First-principles data

Crystal	Space group	Method	Mean atomic volume [A^3/atom]
BaPa4O10	I4/mmm, No. 139	r²SCAN	14
Ca4Sb2Te	I-42d	r2SCAN+rVV10	30